When the aluminum–strontium complex (Al_{La}–Sr_{La}) in A-La2O3 (charge 0, spin 1/2, about C1 symmetry, nucleus: La with 7 O at 2.36 to 2.78 Å, 2.71 Å from the atom with the most spin) is calculated with HSE06 hybrid DFT (remark: a lower, rearranged state exists; the isotropic part lacks core polarization), the isotropic ¹³⁹La hyperfine coupling a is -13.0 MHz and the axial ¹³⁹La hyperfine coupling b (A∥ = a + 2b) is -1.53 MHz.